{"compound": "bcc W", "system": "Li_W defect", "method": "PBEsol", "remark": "this method missed its lab check", "relaxation volume [Å^3]": -3.0, "formation energy sensitivity to equibiaxial tensile strain in the (110) plane, ∂E_form/∂ε [meV/%]": 70, "strain coefficient of the formation energy for uniaxial stress along [100], tension positive [meV/%]": 27}
{"compound": "cubic diamond (C)", "system": "Va_C defect, lowest formation energy configuration for each q", "method": "DD-r2SCAN", "remark": "the spin is unsure", "V_rel (q = 0) [Å^3]": 1.0, "min. slope of formation energy vs. (001) biaxial tensile strain across orientational variants of the defect, charge 0 [meV/%]": -120, "(dE_f/dε_∥)_max over orientations, (001) biaxial strain, tension positive, q = 0 [meV/%]": -16, "lowest slope of formation energy vs. tensile strain among defect orientations, uniaxial stress along [110], charge 0 [meV/%]": -59, "strain sensitivity of the defect formation energy under [110] uniaxial tensile stress, signed maximum over orientations (q = 0) [meV/%]": -8}